{"formula": "CdNiC2O6", "sg": "R-3", "case": "-1% biaxial strain parallel to (0001)", "xc": "r2SCAN+rVV10", "calculated E_g [eV]": 3.00}
{"formula": "ordered Mg0.25Cd0.5Zn0.25Se", "sg": "Pm", "case": "at 2 gigapascals", "xc": "DD-RSH-CAM", "calculated E_g [eV]": 2.73}